First-principles data

(001)-oriented monoclinic HfO₂ after surface hydroxylation (7.6 × 10¹⁴ OH/cm² in bridging sites), F atom (in ClF2; bonded to Cl, and to Hf of the surface) of reacted ClF3 (split into ClF2 (on Hf and O) and F (on Hf)), θ = 0.95 nm⁻²
functional: PBEsol ΔSCF on r2SCAN+rVV10 geometries
remark: its lab check passed, but had no case like this; other products may be lower
core-level F 1s binding energy (from the vacuum level of the adsorbate-free surface, calibrated to one measured line): 690.18 eV